Simulation summary

Calculations on rhombohedral RbTmS2(10-14) covered by cubic CdSe(110) with r2SCAN+rVV10 with HSE06 band edges (remark: 4f levels left out) yield a VBM of the film relative to the substrate of 0.0520 eV and a CBM of the film relative to the substrate of -1.74 eV.
With r2SCAN+rVV10 with HSE06 band edges, we obtain for monoclinic PbTi3O7(001) covered by hexagonal CuScO2(10-10) a VBM of the film relative to the substrate of 0.873 eV and a CBM of the film relative to the substrate of 1.24 eV.
Calculations on orthorhombic Rb2ZnCl4(001) covered by cubic NaCl(110) with r2SCAN+rVV10 with HSE06 band edges yield a VBM of the film relative to the substrate of 0.727 eV and a CBM of the film relative to the substrate of 1.45 eV.
Calculations on monoclinic Te2O5(001) covered by orthorhombic PbO(100) with r2SCAN+rVV10 with HSE06 band edges yield a VBM of the film relative to the substrate of 2.60 eV and a CBM of the film relative to the substrate of 2.16 eV.
Calculations on TaSi2 on Si(001) with r2SCAN with HSE06 band edges yield an electron injection barrier of 0.571 eV and a hole injection barrier of 0.548 eV. Measurements on TaSi2 on Si find a Schottky barrier for electrons of 0.59 eV and a Schottky barrier for holes of 0.52 eV (p-type).
With HSE06 with spin–orbit coupling, we obtain for AlGaN (Al fraction 0.1875)/In0.125Al0.8125Ga0.0625N, (0001) orientation, at the in-plane lattice constant of Al0.1875Ga0.8125N (remark: this method failed a lab check: barrier for holes) a VBM of the first layer relative to the second layer of 0.315 eV.
Calculations on Fm-3m ZrB12(100) on P42/nmc ZrO2(001) with r2SCAN+rVV10 with HSE06 band edges (remark: this method failed a lab check: a barrier's change between two metals on one substrate) yield an electron injection barrier of 1.69 eV and a hole injection barrier of 4.00 eV.
Calculations on P4/mmm TiAlN2(001) [rock salt (100)] on Fm-3m MgO(100) with r2SCAN+rVV10 (remark: this method failed a lab check: work of separation) yield an interface separation energy of 2.99 J m-2.
Calculations on pyrochlore La2Zr2O7(110) covered by cubic InAs(110) with r2SCAN+rVV10 with HSE06 band edges yield a VBM of the film relative to the substrate of 2.64 eV and a CBM of the film relative to the substrate of -2.61 eV.
Calculations on tetragonal Zr3GeO8(001) covered by monoclinic BiVO4(010) with r2SCAN+rVV10 with HSE06 band edges yield a VBM of the film relative to the substrate of 0.805 eV and a CBM of the film relative to the substrate of -1.77 eV.
Calculations on the Au/ZnS(001) interface with DFT (r2SCAN) yield an interfacial energy of 0.952 J m-2.
With r2SCAN+rVV10 with HSE06 band edges, we obtain for tetragonal BaO2(001) covered by cubic BaF2(111) a VBM of the film relative to the substrate of -3.27 eV and a CBM of the film relative to the substrate of 1.70 eV.
With r2SCAN+rVV10, we obtain for P41212 SiO2(101) on P3121 Se(10-10) an interface separation energy of 1.28 J m-2, a minimum interfacial distance of 1.90 angstrom and an interface dipole Δ of 2.11 eV.
With r2SCAN+rVV10 with HSE06 band edges, we obtain for hexagonal AlN(10-10) covered by bcc Nb(110) (remark: this method failed a lab check: a barrier's change between two metals on one substrate) an electron injection barrier of 2.54 eV and a hole injection barrier of 3.11 eV.
Calculations on trigonal SrMg2As2(10-11) covered by cubic CaSe(100) with r2SCAN+rVV10 with HSE06 band edges yield a VBM of the film relative to the substrate of -1.13 eV and a CBM of the film relative to the substrate of -0.140 eV.
With r2SCAN+rVV10, we obtain for Fm-3m Pt(111) on Pmc21 AlGaN2(110) [wurtzite (10-10)], fit 2 (remark: this method failed a lab check: work of separation) an interface separation energy of 2.56 J m-2.
With r2SCAN+rVV10, we obtain for La5Si3Br (space group P63/mcm) (remark: the crystal is unstable) an energy liberated by reaction with solid Al of 1.52 eV per Al atom.
Calculations on CoTa on top of a-Al2O3 with r2SCAN with HSE06 band edges (remark: a learned potential made the glass; doubtful) yield a hole injection barrier of 4.52 eV.
Calculations on BiTeI on Sb2Te3 with HSE06 with r2SCAN's spin-orbit shift yield a calculated Eg(bottom layer) of 0.718 eV and a calculated Eg(top layer) of 1.17 eV.
Calculations on Zr2BeB3 (zirconium beryllium boride) (space group P6/mmm) with DFT (r2SCAN) yield a ρ_calc of 5.65 g/cm^3, a formation energy with respect to competing phases of 2 meV/atom, a cohesive energy Ec of 6.49 eV per atom and a density of states at the Fermi level of 0.22 per eV per atom.
Calculations on the cubic HoTe(100)/cubic BaZrO3(100) interface, fit 2 with r2SCAN+rVV10 (remark: this method failed a lab check: work of separation) yield an interface separation energy of 0.577 J m-2.
With r2SCAN+rVV10 with HSE06 band edges, we obtain for cubic Rb2Te(111) covered by bcc W(111) (remark: this method failed a lab check: a barrier's change between two metals on one substrate) an electron injection barrier of -0.0311 eV and a hole injection barrier of 2.55 eV.
With r2SCAN+rVV10, we obtain for R-3c AlF3(10-14) on R-3c RhF3(10-14) an interface separation energy of 2.84 J m-2, a minimum interfacial distance of 1.81 angstrom and an interface dipole Δ of 1.23 eV.
Calculations on the tetragonal SnO2(100)/monoclinic Ta2O5(110) interface, fit 2 with r2SCAN+rVV10 yield an interface separation energy of 1.05 J m-2, a minimum interfacial distance of 2.02 angstrom and an interface dipole Δ of 0.521 eV.